First-principles data

DFT-HSE06 run on ordered Sn0.5Ge0.5O2(001) surface in Pmmm, 9.8 Å thick film finished: average nearest-neighbour interatomic distance = 1.929 Å, distance between the top and bottom atomic planes of the slab = 8.696 Å, shortest interatomic distance = 1.828 Å
DFT-HSE06 run on Pb3Sn2SeTe4(100) surface in I4/mmm, 8.9 Å thick film finished: average nearest-neighbour interatomic distance = 2.977 Å, distance between the top and bottom atomic planes of the slab = 7.594 Å, shortest interatomic distance = 2.868 Å